Calculated properties

formula & space group & method & net spin moment [μB/atom] \\
\hline
strontium rhodium iridium antimonide Sr₂Rh₄IrSb₃ & P4̄m2 & r2SCAN & 0.0 \\
CrMn3As4 & P2/m & r2SCAN & 1.8 \\
MnV(PO4)2(OH)2 & P-1 & r2SCAN+U & 0.2 \\
lithium thallium neptunium chloride LiTlNpCl₅ & C2/c & r2SCAN+rVV10 & 0.0 \\
intermetallic CrRu & Cmmm & r2SCAN & 0.0 \\
NbV2Se6 & C2/m & r2SCAN+rVV10 & 0.3 \\
SrFe(PO₄)F₂ & P2₁/c & r2SCAN+U & 0.0 \\
sodium lithium protactinium telluride Na₄LiPa₃Te₈ & R3̄m & r2SCAN+rVV10 & 0.2 \\
K₃Fe(PO₄)₂ & P3̄m1 & r2SCAN+U & 0.0 \\
potassium protactinium iridium oxide K₂PaIr₃O₁₂ & C2 & r2SCAN & 0.0 \\
Mn4Ni15Ge & P4/mmm & r2SCAN & 1.2 \\
francium molybdenum iodide Fr₂MoI₆ & Fm3̄m & r2SCAN+U+rVV10 & 0.0 \\